First-principles data

Crystal	Case	Functional	Remark	Result
amorphous In-Ga oxide (In:Ga = 1:1)	O atom (bonded to 3 In and 1 Ga; 3.69 Å from the defect) at interstitial H (charge -1; as a hydroxyl; nearest metals Ga at 2.3 Å, Ga at 2.6 Å, In at 2.6 Å, Ga at 2.6 Å and In at 2.7 Å)	HSE06 on r²SCAN geometries	such values missed their lab check; a learned potential made the glass; metals trap two of the electrons, and in HSE06 such forms are almost never as stable as charge +1; includes a lasting rearrangement of the glass	nuclear quadrupole coupling constant C_Q of ¹⁷O 2.22 MHz
amorphous Ga-Zn oxide (Ga:Zn = 2:1)	O atom (bonded to 3 Ga; 3.08 Å from the defect) at interstitial H (charge -1; as H on metal; nearest metals Ga at 1.6 Å, Zn at 1.9 Å, Ga at 3.0 Å, Ga at 3.3 Å and Ga at 3.6 Å)	r2SCAN	such values missed their lab check; a learned potential made the glass; usually not the lowest form at this charge; includes a lasting rearrangement of the glass	nuclear quadrupole coupling constant C_Q of ¹⁷O 6.83 MHz; η (EFG) 0.49
amorphous In-Zn oxide (In:Zn = 1:2)	O atom (bonded to 1 In and 3 Zn; to 2 In and 2 Zn without the defect; 2.58 Å from the defect) at an O vacancy (charge +2; the missing O was bonded to 2 In and 2 Zn; nearest metals Zn at 2.3 Å, Zn at 2.3 Å, In at 2.7 Å, In at 3.0 Å and Zn at 3.0 Å)	HSE06 on r²SCAN geometries	such values missed their lab check; a learned potential made the glass	nuclear quadrupole coupling constant C_Q of ¹⁷O 2.01 MHz
amorphous Ga2O3	O atom (bonded to 3 Ga; 1.93 Å from the defect) at an O vacancy (charge +2; the missing O was bonded to 3 Ga; nearest metals Ga at 1.8 Å, Ga at 2.1 Å, Ga at 2.4 Å, Ga at 2.8 Å and Ga at 3.3 Å)	r2SCAN	such values missed their lab check; a learned potential made the glass; the structure isn't a minimum in HSE06; includes a lasting rearrangement of the glass	nuclear quadrupole coupling constant C_Q of ¹⁷O 6.01 MHz; η (EFG) 0.44
amorphous indium-gallium oxide (3:1 In:Ga)	O atom (bonded to 2 In and 1 Ga at 1.92 to 2.17 Å), defect-free, quenched sample 5	r2SCAN	such values missed their lab check; a learned potential made the glass	nuclear quadrupole coupling constant C_Q of ¹⁷O 2.88 MHz; η (EFG) 0.64
amorphous indium-zinc oxide (5:1 In:Zn)	O atom (bonded to 2 In and 2 Zn at 2.03 to 2.25 Å) (the higher in coupling of 2 such), defect-free, quenched sample 5	HSE06 on r²SCAN geometries	such values missed their lab check; a learned potential made the glass	nuclear quadrupole coupling constant C_Q of ¹⁷O 3.65 MHz
amorphous phase of In-Ga-Zn-O with 2:3:1 cation stoichiometry	O atom (bonded to 2 In, 1 Ga and 1 Zn; 3.70 Å from the defect) at interstitial H (charge +1; as a hydroxyl; nearest metals Ga at 2.5 Å, In at 2.6 Å, In at 2.6 Å, In at 2.8 Å and Zn at 3.2 Å)	HSE06 on r²SCAN geometries	such values missed their lab check; a learned potential made the glass; includes a lasting rearrangement of the glass	nuclear quadrupole coupling constant C_Q of ¹⁷O 2.27 MHz
amorphous indium-gallium oxide (2:1 In:Ga)	O atom (bonded to 2 In and 1 Ga; 3.81 Å from the defect) at interstitial H (charge -1; as a hydroxyl; nearest metals In at 2.5 Å, Ga at 2.7 Å, In at 2.8 Å, In at 2.8 Å and Ga at 2.9 Å)	r2SCAN	such values missed their lab check; a learned potential made the glass; it may ionize in a larger cell; metals trap two of the electrons, and in HSE06 such forms are almost never as stable as charge +1; includes a lasting rearrangement of the glass	nuclear quadrupole coupling constant C_Q of ¹⁷O 5.43 MHz; η (EFG) 0.25